| compound | symmetry | case | theory | remark | result |
|---|---|---|---|---|---|
| VNi | P4/mmm | - | DFT (r2SCAN) | - | V/N 11.6 Å3/atom |
| FeNi4 | Immm | +1.5% biaxial strain in the (100) plane | DFT (PBEsol) | without LO-TO splitting | highest optical phonon frequency at Γ 265 1/cm |